DFT results

When a neutral Ta-site vacancy ($\mathrm{V_{Ta}}$) in cubic perovskite SrTaO$_{3}$ (40-atom host supercell) is calculated with DFT-PBEsol (remark: doubtful), the near-Fermi-level density of states (DOS, window half-width ≈ 0.4 eV) is 0.140 states/eV per atom.
When Ga replacing Sn ($\mathrm{Ga_{Sn}}$) (next to 3 S and 3 Te) in Sn$_{2}$S$_{2}$SeTe (space group P3m1) (25% Ga-doped, at a (0001) biaxial strain of +1% (ordered structure's axes)) is calculated with DFT (LDA), the near-Fermi-level density of states (DOS, window half-width ≈ 0.4 eV) is 0.262 states/eV per atom.
When A15 Nb3Ge (space group Pm-3n) is calculated with r2SCAN+rVV10 (remark: doubtful), the near-Fermi-level density of states (DOS, window half-width ≈ 0.4 eV) is 0.963 states/eV per atom.
We ran DFT-PBE on a neutral Al-on-Ru antisite ($\mathrm{Al_{Ru}}$) in B2 ruthenium aluminide (32-atom host supercell) and found that its near-Fermi-level density of states (DOS, window half-width ≈ 0.4 eV) is 0.635 states/eV per atom.
We ran DFT (LDA) on Nb3Ir (space group Pm-3n) and found that its near-Fermi-level density of states (DOS, window half-width ≈ 0.4 eV) is 0.771 states/eV per atom.
When Si replacing N ($\mathrm{Si_{N}}$) in actinium nitride (AcN) (space group P6$_{3}$mc) (with 16.7% silicon) is calculated with LAK (remark: doubtful: a missing or small moment may come from starting with too little spin, or none), the near-Fermi-level density of states (DOS, window half-width ≈ 0.4 eV) is 0.662 states/eV per atom.
When a neutral Se-on-Ta antisite ($\mathrm{Se_{Ta}}$) in TaMoSe$_{4}$ (space group P$\bar{6}$m2) (24-atom host supercell) is calculated with rev-vdW-DF2, the near-Fermi-level density of states (DOS, window half-width ≈ 0.4 eV) is 0.216 states/eV per atom.
When Ni replacing Si ($\mathrm{Ni_{Si}}$) (site 4 of 4) in ZrTiSi$_{4}$ (space group Amm2) (1 of 20 replaced) is calculated with DFT (LDA), the near-Fermi-level density of states (DOS, window half-width ≈ 0.4 eV) is 0.297 states/eV per atom.
We ran DFT (LDA) on a neutral Ag interstitial in AgAl (space group R-3m) (32-atom cell) and found that its near-Fermi-level density of states (DOS, window half-width ≈ 0.4 eV) is 0.312 states/eV per atom.
When CuZnO$_{2}$ (space group R3m) is calculated with MS2, the near-Fermi-level density of states (DOS, window half-width ≈ 0.4 eV) is 0.618 states/eV per atom.
We ran DFT-PBEsol on In4N3As (space group Cm) and found that its near-Fermi-level density of states (DOS, window half-width ≈ 0.4 eV) is 0.100 states/eV per atom.
We ran DFT-PBEsol on Pb replacing Nb ($\mathrm{Pb_{Nb}}$) in VNbCN (space group P3m1) (with 25% lead) and found that its near-Fermi-level density of states (DOS, window half-width ≈ 0.4 eV) is 0.504 states/eV per atom.